Calculated properties

RuS2 (Pnnm) | r2SCAN | electron density of states mass 0.58 m_e | effective density of conduction states at 300 K 1.1e+19 per cm³ | distance to the next conduction band 1.23 eV | hole mass 0.88 m_e | hole density of states mass 6.0 m_e | effective density of valence states at 300 K 3.7e+20 per cm³
MgO6SnTe (P-31c) | r2SCAN | electron density of states mass 0.34 m_e | effective density of conduction states at 300 K 5.1e+18 per cm³ | distance to the next conduction band 1.40 eV | hole mass 5.1 m_e | hole density of states mass 12 m_e | effective density of valence states at 300 K 1.1e+21 per cm³
Ba2CaV2O8 (R-3m) | r2SCAN | electron density of states mass 4.8 m_e | effective density of conduction states at 300 K 2.7e+20 per cm³ | distance to the next conduction band 0.22 eV | hole mass 4.0 m_e | hole density of states mass 8.9 m_e | effective density of valence states at 300 K 6.7e+20 per cm³
F6KRb2 (Pm) | r2SCAN | electron density of states mass 5.6 m_e | effective density of conduction states at 300 K 3.3e+20 per cm³ | distance to the next conduction band of its spin 0.37 eV | distance to the conduction bottom of the other spin 0.34 eV | hole mass 8.0 m_e | hole density of states mass 21 m_e